- Mg4ZnS4Te in Imm2: PET-MAD-S 1.6 (machine-learned potential) G_Hill 21.90 GPa, isotropic Young's modulus in the Voigt–Reuss–Hill (VRH) scheme 58.04 GPa, Hill-averaged Poisson ratio 0.325, polycrystalline longitudinal sound velocity 5.391 km/s, speed of sound (shear waves, polycrystal) 2.744 km/s, Debye temperature (elastic) 317.9 K
- In5GaAs4Sb2 in C222: PBEsol G_Hill 24.76 GPa, isotropic Young's modulus in the Voigt–Reuss–Hill (VRH) scheme 64.12 GPa, maximum zone-centre phonon frequency ω_max of the modelled cell 224.4 cm^-1, Hill-averaged Poisson ratio 0.295, empirically predicted hardness HV 3.739 GPa, polycrystalline longitudinal sound velocity 3.892 km/s